Task: estimate the DFT (PBEsol) result for PtRu3 (R-3m).
Answer: average DOS within approximately ±0.2 eV of the Fermi level 1.000 states/eV per atom and mean Fermi speed 5.166 10⁵ m/s

Q: What does DFT (PBEsol) give for In2Fe2CSe (P4mm) (under biaxial strain of +1.6% in the (001) plane)?
A: The average DOS within approximately ±0.2 eV of the Fermi level is 0.546 states/eV per atom, the strain energy Es is 5.713 meV atom⁻¹ and the mean in-plane stress σ∥ (positive = tensile) is 3.248 GPa.

Task: estimate the DFT (r2SCAN) result for ZrCo2NiGe4 (Pm).
Answer: average DOS within approximately ±0.2 eV of the Fermi level 0.522 states/eV per atom

Task: estimate the SCAN result for rock-salt NbC.
Answer: average DOS within approximately ±0.2 eV of the Fermi level 0.351 states/eV per atom and mean Fermi speed 8.517 10⁵ m/s

Task: estimate the DFT (r2SCAN) result for ZnGeN2 (Ima2) (at 15 GPa).
Answer: average DOS within approximately ±0.2 eV of the Fermi level 0.049 states/eV per atom

Task: estimate the revPBE result for W3Ag (Cmmm) (at 4.5 GPa).
Answer: average DOS within approximately ±0.2 eV of the Fermi level 0.593 states/eV per atom and mean Fermi speed 5.525 10⁵ m/s

Q: What does revPBE give for BiSe (P63/mmc) (remark: doubtful)?
A: The average DOS within approximately ±0.2 eV of the Fermi level is 0.541 states/eV per atom and the mean Fermi speed is 6.758 10⁵ m/s.

Task: estimate the DFT (r2SCAN) result for Bi2RuFeO6 (R3) (+0.8% [0001] uniaxial strain).
Answer: average DOS within approximately ±0.2 eV of the Fermi level 0.359 states/eV per atom, spin polarisation near the Fermi level -99.98 %, largest local spin magnetic moment μ_spin 3.934 μB, strain energy Es 0.122 meV atom⁻¹ and uniaxial stress (+ tensile, − compressive) 0.665 GPa

Task: estimate the DFT (PBE) result for ordered Zr0.5Ti0.5Si (Pmn21) (+2.4% equibiaxial strain in (001), other strain components zero).
Answer: average DOS within approximately ±0.2 eV of the Fermi level 0.313 states/eV per atom, strain energy Es 17.72 meV atom⁻¹ and mean in-plane stress σ∥ (positive = tensile) 7.383 GPa

Task: estimate the rSCAN result for a freestanding sheet of NbMoS4.
Answer: average DOS within approximately ±0.2 eV of the Fermi level 0.443 states/eV per atom

Q: What does optB86b-vdW give for Mn3Fe3Ga2 (C2/m) (+2.4% biaxial strain in the (010) plane, other dimensions held)?
A: The average DOS within approximately ±0.2 eV of the Fermi level is 0.977 states/eV per atom, the spin polarisation near the Fermi level is -2.28 % and the largest local spin magnetic moment μ_spin is 2.060 μB.

Q: What does PBEsol+D3(BJ) give for Li4Au2AlPb (R3m)?
A: The average DOS within approximately ±0.2 eV of the Fermi level is 0.290 states/eV per atom.

Task: estimate the DFT (r2SCAN) result for GaAlNAs (Pmm2) (cell parameters taken from GaAlNP).
Answer: average DOS within approximately ±0.2 eV of the Fermi level 0.087 states/eV per atom

Task: estimate the optB88-vdW result for ordered CdS0.5Se0.5 (Pmmn) (at 1.5 GPa) (remark: doubtful).
Answer: average DOS within approximately ±0.2 eV of the Fermi level 0.092 states/eV per atom

Q: What does DFT (PBE) give for TaNbVC2 (R3m) (+0.75% [0001] uniaxial strain)?
A: The average DOS within approximately ±0.2 eV of the Fermi level is 0.407 states/eV per atom, the strain energy Es is 0.804 meV atom⁻¹ and the uniaxial stress (+ tensile, − compressive) is 2.712 GPa.

Q: What does LAK give for Ge2C3 (R-3m)?
A: The average DOS within approximately ±0.2 eV of the Fermi level is 0.174 states/eV per atom.